- Zr3Os3BeSi2 (No. 189): r2SCAN meta-GGA net spin moment 0.00 Bohr magnetons per atom
- Ti3Mn4Al (No. 123): r2SCAN meta-GGA ΔEf -0.20 eV per atom
- CrHf3N5 (P-1): r2SCAN meta-GGA cell volume per atom 12.1 Å3/atom
- tin monoarsenide (SnAs) (No. 12), non-spin-polarized: r2SCAN+rVV10 ρ_calc 5.76 g/cm³, cohesive energy of the solid 3.35 eV per atom
- NaIn3 (Pnma), (100) surface: r2SCAN meta-GGA surface energy σ 0.40 J/m2
- GaAl4N5 (No. 186): r2SCAN meta-GGA ΔEf -1.43 eV per atom
- CaAgTe2 (No. 1): r2SCAN meta-GGA ρ_calc 5.65 g/cm³, energy relative to the most stable decomposition products 20 meV/atom, cohesive energy of the solid 3.35 eV per atom
- Co2AlGe (No. 187), (10-11) surface plane: r2SCAN meta-GGA surface energy σ 1.43 J/m2
- Au2HfS3 (Pm): r2SCAN+rVV10 ΔEf -0.89 eV per atom
- Ti5As2 (No. 12): r2SCAN+rVV10 (remark: the magnetic order is undecided) largest local moment 0.82 μ_B, volume magnetization μ0M 0.00 T, absolute spin polarisation at the Fermi level 0.00 %, FM stabilisation energy against the most favourable competing order -1 meV per magnetic atom
- Ti3NbFe8Sn4 (No. 221), (221) surface plane: r2SCAN meta-GGA surface energy σ 1.88 J/m2
- Ca8La4Ni3Ti6N18 (No. 139): r2SCAN meta-GGA cell volume per atom 14.7 Å3/atom
- OsNbO4 (No. 109): r2SCAN meta-GGA largest local moment 0.46 μ_B, volume magnetization μ0M 0.00 T, absolute spin polarisation at the Fermi level 0.00 %, FM stabilisation energy against the most favourable competing order -7 meV per magnetic atom
- YAl3Se6 (No. 11): r2SCAN+rVV10 net spin moment 0.00 Bohr magnetons per atom
- Hf6Nb2Mn11 (No. 166): r2SCAN+DMFT at 600 K with a fixed double counting smaller of the magnetic-ion shares of the valence and conduction band edge states in DMFT, taken as 0 when no gap exists or a wide band sets it 0.00 %
- GeSeS (P-4): r2SCAN+rVV10 theoretical band gap 2.21 eV